| Crystal | Symmetry | Case | Theory | Remark | Result |
|---|---|---|---|---|---|
| a-In–Ga–Zn–O with cation ratio In:Ga:Zn = 3:2:1 | - | O atom (bonded to 2 In and 1 Ga; 3.32 Å from the defect) at an O vacancy (charge 0; the missing O was bonded to 1 In and 2 Ga; nearest metals Ga at 1.5 Å, Ga at 1.7 Å, In at 2.7 Å, Ga at 3.3 Å and Zn at 3.6 Å) | LAK on r2SCAN geometries | such values missed their lab check; a learned potential made the glass | oxygen-17 quadrupolar coupling C_Q 5.10 MHz |
| Sr- and W-codoped o-Hf<sub>0.5</sub>Zr<sub>0.5</sub>O<sub>2</sub> (Pca2₁), Sr at 6.25% and W at 6.25% of the cation sublattice | - | stress-free, one quasi-random Hf14Zr14Sr2W2O64 cell | r2SCAN+rVV10 | - | cell volume normalised by the number of cation sites 34.02 Å^3; ⟨δ<sub>polar</sub>⟩ of the anions from fluorite sites 0.276 Å |
| an In vacancy near the interface of Al2O3 on In-terminated InP(001) | - | 9.4 Å into the InP from interface 2, the lower cation-terminated (001) face of InP against Al2O3, at a site bonded to 4 P | HISS | one site in one model; the defect moves or rebonds away from this site; the same calculation in HSE06 missed its lab check | ε(+1/-3) − E<sub>VBM</sub>, InP 1.27 eV |
| a free-standing (101) film of 5 cation layers cut from tetragonal (P42/nmc) HfO2 | - | indexed on a 3.6 × 3.6 × 5.2 Å cell, with 2 × (O replaced by NH) on each face per 45 Å² cell | LDA on r2SCAN+rVV10 geometries | not checked against measurements; the bare film is only metastable; it may have no barrier to the lower form; only metastable | formation energy per NH replacing one O of the pristine slab, using NH<sub>3</sub> and producing H<sub>2</sub>O (negative if favorable) 0.901 eV |
| C on Si's site with added H near the interface of nitrided SiO2 on 4H-SiC(11-20) | - | 6.8 Å into the 4H-SiC from interface 1 | r2SCAN | one site in one model; not checked against measurements | H binding energy relative to the gas-phase atom (positive when bound, electron chemical potential at the 4H-SiC CBM) 2.05 eV |
| (2×2) fcc-hollow O adlayer (0.25 ML) on Ir(111) with a further 11.8 F per nm² adsorbed | - | reaction HF(g) → F(surface) + 1/2 H2(g), 1.02 nm² cell | rev-vdW-DF2//r2SCAN+rVV10 | r2SCAN+rVV10 missed its lab check; a rebuilt layer, which a real surface needn't reach; r2SCAN+rVV10's magnetism here may be an artefact | average reaction energy from zero to this coverage 0.58 eV |
| reaction Al(Me-amd)(CH3)2* → Al(CH3)2* + Me-amd* on Al/Cu-terminated η2-CuAl(001) (axes b < c < a) | - | Me-amd: N,N'-dimethylacetamidinate | harmonic transition-state theory on rev-vdW-DF2 | this method missed its lab check on barriers; no saddle was found on the path | base-10 logarithm of the forward reaction rate constant in s⁻¹ at 200 °C 10.6; base-10 logarithm of the forward reaction rate constant in s⁻¹ at 300 °C 11.4; base-10 logarithm of the forward reaction rate constant in s⁻¹ at 400 °C 11.9; log10 of the reverse rate constant in s⁻¹ at 300 °C, per site at unit coverages 9.5; log10 of the reactive sticking probability at 300 °C 0.0 |
| gas-phase dissociative ionization e⁻ + Cu(nacnac)(SMe2) → Cu(nacnac)⁺ + Me2S + 2 e⁻ | - | nacnac: N,N'-dimethyl-2,4-pentanediiminato | r2SCAN-D4//ωB97X-D3(BJ) | not checked against measurements | 0 K thermochemical limit for the reaction 7.82 eV |
| ZnSe (zinc monoselenide) | - | Se-on-Zn antisite defect (Se<sub>Zn</sub>), net spin 0 μB at charge 0 and 1 μB at charge -1 | HSE06 | one vibration describes it poorly; from an extrapolated curve; such barriers missed their lab check, and real ones can be far lower | Marcus barrier height for electron trapping at the defect with charge 0 0.06 eV; Marcus barrier for hole capture in charge state -1 0.18 eV |
| 3C-SiC | F-43m | B on C's site next to P on Si's site, 3C polytype, charge +1, spin 1/2, about Cs symmetry, nucleus: Si with 3 C at 1.87 to 1.90 Å and 1 B at 2.01 Å, 2.01 Å from the atom with the most spin, mean of 2 alike | DD-PBE0 on HSE06 geometries | probably depends on the cell's size; the isotropic part lacks core polarization | isotropic hyperfine constant a(²⁹Si) -4.53 MHz; anisotropic ²⁹Si hyperfine constant b (A∥ = a + 2b) -13.5 MHz |
| reaction Hf(cyclo[CCHCHCHCH])CpCl* → Hf(cyclo[CCHCHCHCH])Cl* + (Cp)* on Hf/N-terminated HfN(100) | - | - | harmonic transition-state theory on RPBE//rev-vdW-DF2 | - | base-10 logarithm of the forward reaction rate constant in s⁻¹ at 200 °C 1.8; base-10 logarithm of the forward reaction rate constant in s⁻¹ at 300 °C 3.7; base-10 logarithm of the forward reaction rate constant in s⁻¹ at 400 °C 5.0; log10 of the reverse rate constant in s⁻¹ at 300 °C, per site at unit coverages 3.4 |
| monoclinic gallium sesquioxide | - | Na substituting for Ga (Na<sub>Ga</sub>), octahedral Ga site, neutral, 1e20 defects/cm³, averaged over directions | HSE06 (partly with r2SCAN force constants) + T-matrix and Boltzmann transport | the same calculation in r2SCAN missed its lab check; probably a little high, from the phonon mesh; rough, as an atom is too loosely held to be harmonic | lattice thermal conductivity reduction at room temperature 39 %; defect-induced thermal resistivity at room temperature 39 m K/kW |
| HfZrO<sub>4</sub> (hafnium zirconate) | No. 7 | defect pair of N substituting for O and Al substituting for Hf (N<sub>O</sub>–Al<sub>Hf</sub>), polar orthorhombic phase, Hf and Zr in alternate (001) planes, charge +1, spin 1/2, on the O site with 2 Hf and 1 Zr at a mean 2.11 Å, about C1 symmetry, nucleus: Zr with 7 O at 2.04 to 2.30 Å, 3.08 Å from the atom with the most spin | PBEsol on HSE06 geometries | - | ⁹¹Zr nuclear quadrupole coupling constant (NQCC) -41.9 MHz; spin density integrated over the atom's Voronoi cell 0.012 electrons |
| wurtzite GaN | P63mc | Mn on Ga's site next to interstitial N, charge -1, spin 2, about Cs symmetry, nucleus: Ga with 4 N at 1.91 to 1.97 Å, 3.26 Å from the atom with the most spin | r2SCAN on HSE06 geometries | - | nuclear quadrupole coupling constant (NQCC) of gallium-69 -14.1 MHz; spin density integrated over the atom's Voronoi cell 0.008 electrons |
| monoclinic zirconium(IV) oxide | No. 14 | defect pair of Ti substituting for Zr and F substituting for O (Ti<sub>Zr</sub>–F<sub>O</sub>), charge -1, spin 1, on the O site with 3 Zr at a mean 2.09 Å, about C1 symmetry, nucleus: O with 2 Zr at 1.99 to 2.07 Å and 1 Ti at 2.14 Å, 2.14 Å from the atom with the most spin | r2SCAN on HSE06 geometries | - | ¹⁷O C<sub>Q</sub> -0.68 MHz; spin density integrated over the atom's Voronoi cell 0.035 electrons |
| AlN (aluminium nitride) | - | defect pair of Ti substituting for Al and Ge substituting for Al (Ti<sub>Al</sub>–Ge<sub>Al</sub>), charge -1, spin 1/2, about Cs symmetry, nucleus: Ti with 4 N at 1.88 to 2.20 Å and 1 Ge at 2.62 Å, part of the defect and with the most spin | r2SCAN on HSE06 geometries | transition-metal guests' couplings missed their lab check; the orbital term is left out, and may be large; in a test radical the isotropic part was over 25% off the all-electron value | ⁴⁷Ti anisotropic hyperfine coupling b (A∥ = a + 2b) 12.2 MHz |
| Zn4SeS3 | P-43m | H on S's site, an ordered alloy | r2SCAN with HSE06 band edges | the host's gap may be too narrow; this method missed its lab check | E(+/-) - E<sub>VBM</sub> 2.14 eV; E<sub>CBM</sub> - E(+/-) 0.89 eV |
| dissociation of adsorbed SiHCl<sub>3</sub> into SiHCl<sub>2</sub>* and Cl* on Si-terminated CoSi<sub>2</sub>(111) bearing 6.3 CH<sub>2</sub>CHCH<sub>2</sub> per nm² | - | 1.12 nm² cell | optB88-vdW//rev-vdW-DF2 | the same calculation in rev-vdW-DF2 missed its lab check on clean surfaces' barriers; the surface itself rearranges; the layer rearranges into a higher form than its reference, and a lower one may exist; an adsorbed state may be short-lived; the search may have missed a lower arrangement of the layer; the barrier may be too low, as DFT didn't follow the whole path | transition-state energy relative to the separately adsorbed products 2.18 eV |
| a-In–Ga–Zn–O with cation ratio In:Ga:Zn = 3:1:1 | - | metal atom (of those within 4 Å) whose 1s level changes most at an O vacancy (charge +2) | HSE06 on r2SCAN geometries | such values missed their lab check, which had only other elements; a learned potential made the glass; some sites aren't minima in HSE06; some sites include a lasting rearrangement of the glass | ¹¹⁵In NMR quadrupolar coupling magnitude abs(C_Q), averaged over 23 In sites 310 MHz; smallest absolute ¹¹⁵In quadrupole coupling constant C_Q among 23 sites where the atom is In 124 MHz; highest absolute value of C_Q(¹¹⁵In) across 23 sites occupied by indium 677 MHz; site-to-site variation in the absolute ¹¹⁵In quadrupole coupling constant C_Q (1σ, 23 indium sites) 126 MHz; 8-site mean of the magnitude of C_Q = eQV_zz/h for In-115 bound to 4 O 371 MHz; 14-site mean of the magnitude of C_Q = eQV_zz/h for In-115 bound to 5 O 285 MHz |
| reaction Ru(Me-amd)2(CO)2* → Ru(Me-amd)(CO)2* + Me-amd* on Ru(0001) precovered with 7.5 O per nm² | - | 1.59 nm² cell, Me-amd: N,N'-dimethylacetamidinate | RPBE//rev-vdW-DF2 | the barrier may be far too high, as the path may not begin at the reactant's lowest pose; the reactant is unbound in this method, so this means little | activation barrier relative to the adsorbed reactant 1.05 eV |
| reaction Ni(dmap)2* → Ni(dmap)* + dmap* on Ni/Si-terminated NiSi(111) precovered with 13.0 Si per nm² | - | 1.54 nm² cell, dmap: 1-dimethylamino-2-propoxide | harmonic transition-state theory on r2SCAN+rVV10//rev-vdW-DF2 | the same calculation in rev-vdW-DF2 missed its lab check on clean surfaces' barriers; the surface itself rearranges; the search may have missed a lower arrangement of the layer | log10 of the reverse rate constant in s⁻¹ at 300 °C, per site at unit coverages -21.2 |
| 1L PbSnSeTe (SnS-type, top Sn/Te, bottom Pb/Se) | - | in a form with the polar displacement along the diagonal, on its own relaxed lattice | r2SCAN | not checked against measurements | energy relative to the polar phase 2.53 meV per 4-atom cell |
| cyclo[CH<sub>2</sub>CH<sub>2</sub>CH<sub>2</sub>CH<sub>2</sub>CH<sub>2</sub>CH<sub>2</sub>] on C49 TiSi<sub>2</sub>(021) with Si termination (cell axes ordered a < c < b) | - | - | rev-vdW-DF2 | - | ΔE<sub>ZPE</sub> upon adsorption 0 eV; net adsorbate charge (Bader partitioning of the electron density) -0.06 e; ΔΦ<sub>ads</sub> at an area of 1.36 nm² per adsorbate -0.12 eV; wavenumber of the stiffest harmonic adsorbate mode 2956 1/cm |
| AbC BcA-stacked ZrSSe/HfSe<sub>2</sub> heterobilayer with ZrSSe on top, ordered Se-Zr-S from the bottom | - | sites lettered from the bottom, anions in capitals, strained to a common lattice | HSE06 on r2SCAN+rVV10 geometries | not checked against measurements | calculated bandgap energy 1.0 eV |
| amorphous InGaZnO4 (cooled at 270 K/ps) | - | In atom (bonded to 5 O; 2.68 Å from the defect) at two interstitial H from a split H2 (charge 0; as one H on metal and a hydroxyl; the metals nearest to either H are Zn at 1.7 Å, In at 2.1 Å, Zn at 2.5 Å, Zn at 2.5 Å and In at 2.7 Å) | r2SCAN | such values missed their lab check, which had only other elements; a learned potential made the glass; the sign means little, as η is near 1 | ¹¹⁵In quadrupolar coupling constant C_Q -358 MHz; EFG asymmetry parameter η 0.96 |
| pristine Co(0001) | - | surface Co atom (bonded to 9 Co, and to Hf of the adsorbate; 0.1 Å below the adsorbate-free surface's top heavy atom; one of 2 alike) beside intact adsorbed HfF4, coverage 1.19 per nm² | PBEsol ΔSCF on r2SCAN+rVV10 geometries | its lab check passed, but had no case like this; about the mean of a spin-split line | Co 2p3/2 binding energy shift relative to the substrate peak -0.16 eV |
| diffusion of the interstitial H along the coincidence interface of Al-terminated θ-CuAl2(001) with O-terminated α-quartz SiO2(0001) | - | matched at 3:5 surface cells, rotated by 15°, SiO2 strained by 3.5% and -0.4% | PBEsol | the same calculation in r2SCAN missed its lab check; an idealized interface | E<sub>m</sub> along [010] 0.94 eV; E<sub>m</sub> along [-100] 0.94 eV; minimum migration barrier over directions, relative to the bulk value 0.93 eV; migration barrier in the easiest direction minus the bulk's, plus the segregation energy 0.26 eV |
| a-In–Ga–Zn–O with cation ratio In:Ga:Zn = 2:3:1 | - | O atom (bonded to 1 In and 2 Ga; to 2 In and 2 Ga without the defect; 3.11 Å from the defect) at an O vacancy (charge 0; the missing O was bonded to 2 In and 2 Ga; nearest metals Ga at 1.6 Å, In at 1.8 Å, In at 2.5 Å, Ga at 2.8 Å and Zn at 2.9 Å) | r2SCAN | such values missed their lab check; a learned potential made the glass | oxygen-17 quadrupolar coupling C_Q 5.13 MHz; EFG asymmetry parameter η 0.82 |
| bare (110) surface of GaAs | - | etch step CH3Cl(g) → CH3 (on 1 As) + Cl (on 1 Ga) (CH3Cl breaking its C-Cl bond), 1.35 nm² cell | rev-vdW-DF2//r2SCAN+rVV10 | not checked against measurements | intrinsic activation barrier (referenced to the adsorbed reactants) 0.61 eV; ΔE‡ measured from the separated reactants 0.17 eV; reverse activation energy 1.50 eV; ΔE‡_overall (maximum of E<sub>j</sub> − E<sub>i</sub> with state j after state i) 0.61 eV |
| gaseous Ni(PH3) | - | name: (phosphine)nickel | PBE0-D3(BJ)//ωB97X-D3(BJ) | not checked against measurements; the double hybrid and the other functionals disagree | adiabatic electron affinity for forming the anion as weakly bound fragments 0.55 eV |
| a-Ga-Zn-O (cation ratio Ga:Zn = 5:1) | - | O atom (bonded to 3 Ga; 2.83 Å from the defect) at an O vacancy (charge 0; the missing O was bonded to 3 Ga and 1 Zn; nearest metals Ga at 1.6 Å, Ga at 1.8 Å, Ga at 2.1 Å, Zn at 2.7 Å and Ga at 3.5 Å) | r2SCAN | not checked against measurements; a learned potential made the glass; with the core hole its sign may differ | ΔE<sub>B</sub>(O 1s, initial state) with respect to the pristine-film O average 0.01 eV; defect-induced initial-state shift in the O 1s binding energy of the same atom 0.03 eV |
| vacancy-compensated, anion-doped Pca2₁ Hf<sub>0.5</sub>Zr<sub>0.5</sub>O<sub>2</sub> with N on 3.12% of anion sites and 1.56% of O sites empty | - | (001) film at 0% biaxial strain, one quasi-random Hf16Zr16O61N2 cell, uniform polarization reversal through the tetragonal structure | LDA | the same calculation in r2SCAN+rVV10 missed its lab check; the tetragonal structure is distorted; real films switch at far lower fields | forward-switching intrinsic E<sub>c</sub>, from the steepest gradient of the energy–polarization path 13.7 MV/cm; backward intrinsic coercive field (maximum-slope estimate from the switching path) 10.5 MV/cm |